ordered AlAs0.2Sb0.8 (space group I-4), neutral vacancy on the aluminum sublattice (next to 4 Sb), 40-site supercell, all Δμ = 0 relative to the elemental phases by PET-OMat-S (machine-learned potential) → E_form 2.53 eV
Hg3SeTe2 (space group P3m1), neutral O interstitial, 36-atom cell, from the pure elements by DFT (r2SCAN) → E_form 0.00 eV